Simulation summary

Calculations on an O atom (of a hydroxyl; neighbours Ga at 1.92 Å (which has 4 O), In at 2.22 Å (6 O); H at 0.975 Å; 0.97 Å from the defect) at interstitial H (charge -1; as a hydroxyl; nearest metals Ga at 2.4 Å, Zn at 2.7 Å, In at 2.7 Å, Ga at 2.9 Å and Ga at 3.0 Å) in InGaZnO4 in the amorphous phase with LAK ΔSCF on r2SCAN geometries (remark: a learned potential made the glass; metals trap two of the electrons, and in HSE06 such forms are almost never as stable as charge +1; includes a lasting rearrangement of the glass; without the cell's charged background, about 0.2 eV higher per unit of positive charge) yield an O 1s chemical shift in binding energy, referenced to the average of all O sites in the defect-free film of 1.66 eV.